Computed values

crystal & space group & case & theory & quadrupole coupling eQVzz/h of ¹⁴N [MHz] & net spin on the atom (in its Voronoi cell) [electrons] \\
\hline
β-Si$_{3}$N$_{4}$ & P6$_{3}$/m & tantalum at an interstitial site, charge +2, spin 3/2, about S6 symmetry, nucleus: N with 3 Si at 1.77 to 1.79 Å and 1 Ta at 2.37 Å, 2.37 Å from the atom with the most spin, mean of 6 alike & r2SCAN on HSE06 geometries & -1.18 & 0.042 \\